Computed values

When orthorhombic WMoSiGe$_3$ [Amm2] is calculated with MS-B86bl, the DOS within ~0.2 eV of E$_F$ is 0.161 states/eV per atom.
When orthorhombic Ti$_4$ZnCoN$_2$ [Amm2] (biaxially strained by +2.4% in the (010) plane) is calculated with BEEF-vdW, the DOS within ~0.2 eV of E$_F$ is 0.652 states/eV per atom.
We ran DFT (PBEsol) on tetragonal IrPtAl$_2$ [P4/mmm] (remark: without LO-TO splitting) and found that its highest phonon wavenumber at q = 0 (without LO–TO splitting) is 333 cm-1.
When IrTeCl [P3m1] is calculated with PET-MAD-S 1.6+D3(BJ) (machine-learned potential), the elastic tensor component C$_{44}$ is 14.35 GPa and the polycrystalline Poisson's ratio ν (Hill average) is 0.273.
When monoclinic InBiS$_3$ [C2/m] is calculated with rVV10, the reciprocal of the direction-averaged inverse hole effective mass is 0.695 m0.
We ran SCAN on hexagonal Pt$_3$Ni$_3$Ge$_2$Si [P$\bar{6}$2m] (remark: doubtful: it includes the strain energy of another functional's geometry) and found that its formation energy per atom is -0.53 eV atom⁻¹.
When monoclinic antimony(V) selenide [C2/c] is calculated with DFT (PBEsol), the formation energy per atom is -0.02 eV atom⁻¹.
We ran DFT (r2SCAN) on Ti2AgIn [P4/mmm] (remark: doubtful: it includes the strain energy of another functional's geometry) and found that its formation energy per atom is -0.14 eV atom⁻¹.
When triclinic Sr$_2$In$_2$Si$_2$PN$_5$ [P1] is calculated with DFT (PBEsol), the static dielectric constant is 15.4.
We ran DFT (LDA) on trigonal YAgSe$_2$ [P3m1] (remark: doubtful: it includes the strain energy of another functional's geometry) and found that its formation energy per atom is -1.17 eV atom⁻¹.
When hexagonal LiPtGa [P6$_3$/mmc] is calculated with r²SCAN+rVV10, the DOS within ~0.2 eV of E$_F$ is 0.296 states/eV per atom.
We ran SevenNet-0 (machine-learned potential) on rhombohedral La$_2$Rh [R$\bar{3}$m] and found that its mean atomic volume is 31.3 Å³/atom.
We ran r²SCAN+D3(BJ) on monoclinic Hg$_4$Te$_3$Se [Pm] and found that its formation energy per atom is -0.16 eV atom⁻¹.
We ran SevenNet-0 (machine-learned potential) on hexagonal Tl$_3$CO$_3$F [P6$_3$/m] and found that its elastic tensor component C$_{44}$ is 2.87 GPa and its polycrystalline Poisson's ratio ν (Hill average) is 0.329.
When monoclinic Na$_2$In$_2$S$_3$Te [C2] is calculated with DFT (PBEsol), the calculated band gap is 1.73 eV.
We ran DFT (r2SCAN) on tetragonal Pd$_2$AuCu$_3$ [P4/mmm] and found that its mean atomic volume is 13.6 Å³/atom.